| Formula | Case | Functional | Calculated ε(lowest unoccupied) − ε(highest occupied) [eV] |
|---|---|---|---|
| Bi$_4$Sb$_2$Te$_9$ | neutral Sb-site vacancy in a sheet, 30-atom supercell | DFT (r2SCAN) | 0.000 |